Calculated properties

HISS run on quartz (silica) in P3_221, H_i-Ga_Si associate, total spin moment of 0 μB in the 0 charge state and 1 μB in the -1 charge state (remark: it has rearranged away from the named sites; one charge is never the lowest (negative U); one vibration describes it poorly; from an extrapolated curve; such values missed their lab check) finished: electron–phonon coupling strength (Huang–Rhys factor) in charge state -1, from the geometry of charge state 0 = 95
DFT-r2SCAN run on baddeleyite-type hafnium oxide, P_O center, O site type: 4 × Hf at mean 2.20 Å, spin polarization 0 μB at q = +5 and 1 μB at q = +4, metastable minimum used for q = +5 (remark: it has rearranged away from the named sites; one charge is never the lowest (negative U); an unsure charge correction; one vibration describes it poorly; such values missed their lab check) finished: electron–phonon coupling strength (Huang–Rhys factor) in charge state +5, from the geometry of charge state +4 = 28, effective phonon frequency ħΩ for charge state +5 in the +5/+4 configuration coordinate diagram = 59 meV, electron–phonon coupling strength (Huang–Rhys factor) in charge state +4, from the geometry of charge state +5 = 75, effective phonon frequency ħΩ for charge state +4 in the +5/+4 configuration coordinate diagram = 30 meV, photoluminescence linewidth at 0 K for recombination of a conduction-band electron with the defect in charge state +5 = 0.39 eV